DFT (PBEsol) run on Zn4Se3O in Cm finished: mean distance from the Se site to its 4 nearest neighbours = 2.425 Å